DFT results

r2SCAN+rVV10 run on bare (111)-oriented Rh, band of the rock of CH3 bonded to C (mixed with the C-C stretch of CH3 bonded to C; the 2nd highest in wavenumber of 3 such; one mode per cell) at the reacting site before the step Et* + H* → C2H6 (earlier: C2H6 dissociates at a bond to H), 1.0 nm² per periodic cell (remark: not checked against measurements) finished: infrared intensity per cell for polarization perpendicular to the surface = 1.0 km/mol
PBEsol run on bare (-111) surface of monoclinic HfO2, band of the symmetric N-C stretch of CH3 bonded to N (the lower in wavenumber of 2 such; one mode per cell) at the reacting site after the step SiMe2(NMe2)2 → SiMe2(NMe2)* + NMe2*, 1.3 nm² per periodic cell (remark: not checked against measurements; the product may have lower forms) finished: infrared intensity per cell for polarization perpendicular to the surface = 110 km/mol
r2SCAN+rVV10 run on OH-terminated α-cristobalite SiO2(101) with 4.9 single Si-OH groups per nm², band of the symmetric C-H stretch of CH3 bonded to N (6 modes per cell) at the reacting site after the step O-H* + HfCp(NMe2)3 → O-Hf(NMe2)3* + CpH, 1.6 nm² per periodic cell (remark: not checked against measurements; the product may have lower forms) finished: infrared intensity per cell for polarization perpendicular to the surface = 110 km/mol
PBEsol run on (0001) surface of β-Si3N4 bearing 6.0 NH2 and 6.0 NH per square nanometer, band of the scissor of NH2 bonded to Si (6 modes per cell) at the reacting site before the step N-MoF5* + N2H4 → N-MoF4(NHNH2)* + HF (earlier: MoF6 binds at N-H and loses F as HF; one surface proton had also moved), 1.5 nm² per periodic cell (remark: not checked against measurements; rough, from few k-points) finished: infrared intensity per cell, sum of the two in-plane polarizations = 44 km/mol
PBEsol run on fully passivated Si(100)-2×1 with one NH2 on each dimer atom along one side of the row and one H on each along the other, band of the symmetric N-H stretch of NH2 bonded to Si (2 modes per cell) at the reacting site before the step N-H* + Hf(NEtMe)4 → N-Hf(NEtMe)3* + HNEtMe, 1.2 nm² per periodic cell (remark: not checked against measurements; rough, from few k-points) finished: infrared intensity per cell, sum of the two in-plane polarizations = 15 km/mol
PBEsol run on bare (0001)-oriented Ru, band of the in-plane vibration of H bonded to three Ru (the higher in wavenumber of 2 such; one mode per cell) at the reacting site after the step NMe2* → MeN=CH2* + H* (earlier: NMe2 is adsorbed alone), 1.0 nm² per periodic cell (remark: not checked against measurements; the product may have lower forms) finished: infrared intensity per cell for polarization perpendicular to the surface = 0.5 km/mol
r2SCAN+rVV10 run on hydroxyl-terminated α-Al2O3(0001) (15.3 μ-OH/nm²), band of the Al-O stretch of OH bonded to two Al (the higher in wavenumber of 2 such; 3 modes per cell) at the reacting site after the step O-H* + Hf(MeCp)2Me(OMe) → O-Hf(MeCp)2(OMe)* + CH4, 1.4 nm² per periodic cell (remark: not checked against measurements; the product may have lower forms) finished: infrared intensity per cell for polarization perpendicular to the surface = 120 km/mol
rev-vdW-DF2 run on clean Ge(001)-2×1, band of the Ge-P stretch of PH2 bonded to Ge (one mode per cell) at the reacting site after the step PH3(g) → PH2* + H* (at the two atoms of one dimer (bare Ge and bare Ge)), 2.6 nm² cell (remark: not checked against measurements; the product may have lower forms) finished: infrared intensity per cell for polarization perpendicular to the surface = 1.1 km/mol
PBEsol run on bare a-InGaZnO4, band of the umbrella of CH3 bonded to two Zn (mixed with the umbrella of CH3 bonded to Ga; one mode per cell) at the reacting site after the step AlMe2* → AlMe* + Me* (earlier: AlMe3 monomer dissociates at its bond to Me), 1.2 nm² per periodic cell (remark: not checked against measurements; one small patch, and a learned potential made the glass; the product may have lower forms) finished: infrared intensity per cell for polarization perpendicular to the surface = 5.9 km/mol
rev-vdW-DF2 run on bare GaAs(110) surface with no adsorbates, band of the antisymmetric deformation of CH3 bonded to Si (mixed with the antisymmetric deformation of CH3 bonded to N; umbrella of CH3 bonded to N; 7 modes per cell) at the reacting site after the step SiMe3(NMe2) → SiMe3* + NMe2*, 1.4 nm² per periodic cell (remark: not checked against measurements; the product may have lower forms) finished: infrared intensity per cell for polarization perpendicular to the surface = 5.8 km/mol
r2SCAN+rVV10 run on AlN(10-10), with one NH2 on each top Al and one H on each top N, band of the Al-N stretch of NH2 bonded to Al and Hf (one mode per cell) at the reacting site before the step N-H* + N-Hf(NH2)3* → (N)2Hf(NH2)2* + NH3 (earlier: HfCl4 binds at N-H and loses Cl as HCl, then NH3 replaces the grafted group's Cl with NH2, releasing HCl (three times)), 0.9 nm² cell (remark: not checked against measurements) finished: infrared intensity per cell for polarization perpendicular to the surface = 4.4 km/mol
PBEsol run on clean Si0.25Ge0.75(001)-2×1, band of the antisymmetric deformation of SiH3 bonded to Si (2 modes per cell) at the reacting site after the step SiH4(g) → SiH3* + H* (at the two atoms of one dimer (bare Si and bare Si)), 2.5 nm² per periodic cell (remark: not checked against measurements; the product may have lower forms) finished: infrared intensity per cell for polarization perpendicular to the surface = 2.3 km/mol
PBEsol run on hydroxyl-covered monoclinic ZrO2(-111) with 4.5 bridged OH groups per nm², band of the Hf-O stretch of O bonded to Hf and two Zr (one mode per cell) at the reacting site after the step O-H* + HfCl4 → O-HfCl3* + HCl, 1.3 nm² per periodic cell (remark: not checked against measurements; the product may have lower forms) finished: infrared intensity per cell for polarization perpendicular to the surface = 100 km/mol
PBEsol run on bare GaN(10-10), band of the antisymmetric N-C stretch of CH3 bonded to N (mixed with the rock of CH3 bonded to N; the higher in wavenumber of 2 such; 2 modes per cell) at the reacting site after the step Hf(NMe2)4 → Hf(NMe2)3* + NMe2*, 1.0 nm² cell (remark: not checked against measurements; the product may have lower forms; rough, from few k-points) finished: infrared intensity per cell, sum of the two in-plane polarizations = 110 km/mol
PBEsol run on bare (110)-oriented Mo, band of the bend of CH bonded to two C and Ru (mixed with the C-C stretch of CH bonded to two C and Ru; the 4th highest in wavenumber of 6 such; 2 modes per cell) at the reacting site after the step RuCp2 → Ru(C5H5)* + C5H5*, 1.1 nm² per periodic cell (remark: not checked against measurements; the product may have lower forms) finished: infrared intensity per cell for polarization perpendicular to the surface = 0.0 km/mol
rev-vdW-DF2 run on W(110)-(2×1)-O with O in threefold hollows at half-monolayer coverage, band of the antisymmetric deformation of CH3 bonded to N (mixed with the umbrella of CH3 bonded to N; 4 modes per cell) at the reacting site after the step SiMe3(NMe2) → SiMe3* + NMe2*, 1.1 nm² per periodic cell (remark: not checked against measurements; the product may have lower forms) finished: infrared intensity per cell for polarization perpendicular to the surface = 0.5 km/mol